the GaN/AlxGa1−xN (x = 0.1875) heterojunction (substrate: AlN(0001)) was studied in HSE06+SOC, where its conduction band lineup (Al0.1875Ga0.8125N measured from GaN) equals 0.221 eV, its calculated band gap of GaN equals 3.32 eV and its calculated band gap of Al0.1875Ga0.8125N equals 3.69 eV.

the GaAs1−xPx (x = 0.375)/GaAs1−xPx (x = 0.875) heterojunction (substrate: GaAs(110)) was studied in HSE06+SOC, where its conduction band lineup (GaAs0.125P0.875 measured from GaAs0.625P0.375) equals 0.0141 eV, its valence band lineup (GaAs0.625P0.375 measured from GaAs0.125P0.875) equals 0.158 eV, its calculated band gap of GaAs0.625P0.375 equals 1.55 eV and its calculated band gap of GaAs0.125P0.875 equals 1.72 eV.

the GaSb/In0.5625Al0.1875Ga0.25As0.4375Sb0.5625 heterojunction (substrate: GaSb(001)) was studied in HSE06+SOC, where its conduction band lineup (In0.5625Al0.1875Ga0.25As0.4375Sb0.5625 measured from GaSb) equals -0.322 eV, its valence band lineup (GaSb measured from In0.5625Al0.1875Ga0.25As0.4375Sb0.5625) equals 0.251 eV, its calculated band gap of GaSb equals 0.589 eV and its calculated band gap of In0.5625Al0.1875Ga0.25As0.4375Sb0.5625 equals 0.518 eV.

Within HSE06+SOC, the InP1−xSbx (x = 0.0625)/InP heterojunction (substrate: InP(110)) is found to have a conduction band lineup (InP measured from InP0.9375Sb0.0625) of 0.0414 eV, a valence band lineup (InP0.9375Sb0.0625 measured from InP) of 0.221 eV, a calculated band gap of InP0.9375Sb0.0625 of 1.12 eV and a calculated band gap of InP of 1.38 eV.